compound, space group, case, theory, result, experiment
Zn2GeSiAs4, I-4, -, r2SCAN, compression modulus 73 GPa, -
Zr6N5, C2/m, -, "phonons alone in r2SCAN, at 300 K", mean free path of conduction electrons at 300 K with the r2SCAN meta-GGA 4.2 nm, -
alpha-ZnP2, P43212, -, HSE06, heat of formation -0.33 eV/atom, "formation enthalpy = -101.7 kJ/mol (tetragonal, 298 K)"
NiGa2Se4, P-3m1, gap: own, "Meep, on r2SCAN", mask's best-focus shift between two pitches 5.8 nm; contrast of the reticle's dense line/space pattern 97.2 %, -
LiY4Al3, I4/mmm, -, r2SCAN, "spectral width of the hyperbolic region 0.00 eV; chroma 4; CIELAB lightness 80; redness (a*) 0.00; b* color value (+ yellow, − blue) 4; minimum plasma energy over polarizations 1.82 eV", -
Sr2FePdO6, P21/c, -, r2SCAN+U, volume 12.0 Å³/atom, -
CaMnSb2, P4/nmm, (103) surface, r2SCAN, work function φ 3.68 eV, -
Pr5Si4, P41212, "wavelength: 633, thickness: 10", "PBEsol, from the optical spectrum", intraband plasma energy ħω_p 1.22 eV, -